## Sc6InSn [P4/mmm]
PBEsol results
spin-resolved e-ph coupling parameter λ (minority spin): 0.21
minority-spin transport electron-phonon coupling constant: 0.24